DFT results

Ca3Pd2As4 in C2/m; DFT (r2SCAN); interband ε2 (0.5 eV) 13; interband ε2 (0.75 eV) 20; interband ε2 (1 eV) 22; interband ε2 (1.25 eV) 13; interband ε2 (1.5 eV) 11; interband ε2 (2 eV) 14
Ta3Ru4Ga in P4/mmm; DFT (r2SCAN); interband ε2 (0.5 eV) 30; interband ε2 (0.75 eV) 24; interband ε2 (1 eV) 18; interband ε2 (1.25 eV) 17; interband ε2 (1.5 eV) 25; interband ε2 (2 eV) 24